We ran GGA-PBEsol on a (111) film of CoSi2 (cobalt disilicide) (~12 Å thick, outermost Si replaced by V) and found that its net magnetization is 0.0 μB per atom. When normal spinel nickel aluminum oxide is calculated with GGA-PBEsol, the net magnetization is 0.3 μB per atom. When a (100) film of NiCo4Fe2 (~10 Å thick, indexed on the ordered crystal's axes, outermost Co replaced by Pt) is calculated with GGA-PBEsol, the net magnetization is 1.6 μB per atom. We ran GGA-PBEsol on RuTiO4 (space group Cmmm, #65) and found that its net magnetization is 0.2 μB per atom. When NiPtCo2 (space group Cmmm, #65) is calculated with revPBE, the net magnetization is 1.1 μB per atom. We ran GGA-PBE on LaGdPt2Bi2 (space group P-4m2) and found that its net magnetization is 1.2 μB per atom. When the (11-20) surface of L11 CoPt (space group R-3m) (6.7 Å film) is calculated with GGA-PBEsol, the net magnetization is 1.2 μB per atom. When the (100) surface of Ni2Fe3 (space group C2/m, #12) (17.4 Å thick film) is calculated with GGA-PBE, the net magnetization is 1.9 μB per atom.